Al3Fe3Si2 [P1] | DFT-r2SCAN | mass per unit volume 5.14 g/cm³ | energy above the lowest-energy combination of other phases 31 meV/atom | crystal binding energy relative to isolated atoms 4.51 eV/atom | Fermi-level density of states 0.17 per eV per atom
CsTlI4 [P21/c] | r2SCAN+rVV10 | mass per unit volume 5.09 g/cm³ | energy above the lowest-energy combination of other phases 24 meV/atom | crystal binding energy relative to isolated atoms 2.34 eV/atom
Lu15O48SbUW7 [P1] | r2SCANh | mass per unit volume 9.58 g/cm³
Ho7FeI12 [R-3] | r2SCAN+rVV10 | mass per unit volume 6.37 g/cm³ | energy above the lowest-energy combination of other phases -7 meV/atom [observed: density = 6.323 g/cm³ (single crystal, 293 K, X-ray density, single-crystal X-ray diffraction)]